DFT results

compound, symmetry, theory, result
Na3V(SO4)3, P-1, r²SCAN+U, effective density of states at the valence band edge at 300 K 7e+20 cm^-3; valence-band separation E_v1 − E_v2 within the VBM spin channel 0.11 eV; absolute VBM↑–VBM↓ separation 1.48 eV
CsYMnBr₆, No. 149, r²SCAN+U+rVV10, effective density of states at the valence band edge at 300 K 4.2e+20 cm^-3; valence-band separation E_v1 − E_v2 within the VBM spin channel 0.00 eV; absolute VBM↑–VBM↓ separation 0.62 eV
CaPaBr₆, No. 12, r²SCAN+rVV10, effective density of states at the valence band edge at 300 K 2.5e+21 cm^-3; valence-band separation E_v1 − E_v2 within the VBM spin channel 2.11 eV; absolute VBM↑–VBM↓ separation 2.14 eV
C₁₀H₂₂I₂N₁₀NiS₂, No. 2, r²SCAN+rVV10, effective density of states at the valence band edge at 300 K 6.2e+20 cm^-3; valence-band separation E_v1 − E_v2 within the VBM spin channel 0.18 eV; absolute VBM↑–VBM↓ separation 0.25 eV
SrV₃(BO₃)₄, No. 1, r²SCAN+U, effective density of states at the valence band edge at 300 K 3.9e+20 cm^-3; valence-band separation E_v1 − E_v2 within the VBM spin channel 0.07 eV; absolute VBM↑–VBM↓ separation 1.70 eV
monoclinic cerium niobate, -, r²SCAN+U, effective density of states at the valence band edge at 300 K 7.5e+20 cm^-3; valence-band separation E_v1 − E_v2 within the VBM spin channel 0.00 eV; absolute VBM↑–VBM↓ separation 2.91 eV
K₂LiPu₃O₁₂, No. 166, r²SCAN, effective density of states at the valence band edge at 300 K 2e+20 cm^-3; valence-band separation E_v1 − E_v2 within the VBM spin channel 0.03 eV; absolute VBM↑–VBM↓ separation 0.09 eV
Cs₃PuCl₇, No. 8, r²SCAN+rVV10, effective density of states at the valence band edge at 300 K 7.6e+20 cm^-3; valence-band separation E_v1 − E_v2 within the VBM spin channel 0.01 eV; absolute VBM↑–VBM↓ separation 0.05 eV
CaV₄O₈, No. 12, r²SCAN+U, effective density of states at the valence band edge at 300 K 7.1e+19 cm^-3; valence-band separation E_v1 − E_v2 within the VBM spin channel 0.23 eV; absolute VBM↑–VBM↓ separation 2.43 eV
Cs₃CuBr₅, No. 72, r²SCAN+rVV10, effective density of states at the valence band edge at 300 K 9.2e+19 cm^-3; valence-band separation E_v1 − E_v2 within the VBM spin channel 0.00 eV; absolute VBM↑–VBM↓ separation 0.12 eV
Ba2MnRuO6, C2/m, r²SCAN+U, effective density of states at the valence band edge at 300 K 7.2e+19 cm^-3; valence-band separation E_v1 − E_v2 within the VBM spin channel 0.61 eV; absolute VBM↑–VBM↓ separation 0.60 eV
Fr₃MnBr₅, No. 140, r²SCAN+U+rVV10, effective density of states at the valence band edge at 300 K 2.3e+20 cm^-3; valence-band separation E_v1 − E_v2 within the VBM spin channel 0.00 eV; absolute VBM↑–VBM↓ separation 0.06 eV
CoHF3, P21/c, r²SCAN+U+rVV10, effective density of states at the valence band edge at 300 K 1.9e+21 cm^-3; valence-band separation E_v1 − E_v2 within the VBM spin channel 0.00 eV
NdTiO3, Pnma, r²SCAN+U, effective density of states at the valence band edge at 300 K 5.9e+20 cm^-3; valence-band separation E_v1 − E_v2 within the VBM spin channel 0.00 eV
C12H20Ca2CuN6O22, P-1, r²SCAN+rVV10, effective density of states at the valence band edge at 300 K 8.7e+20 cm^-3; valence-band separation E_v1 − E_v2 within the VBM spin channel 0.52 eV; absolute VBM↑–VBM↓ separation 0.05 eV
Li₂CdUS₄, No. 10, r²SCAN, effective density of states at the valence band edge at 300 K 1.4e+20 cm^-3; valence-band separation E_v1 − E_v2 within the VBM spin channel 0.47 eV; absolute VBM↑–VBM↓ separation 1.34 eV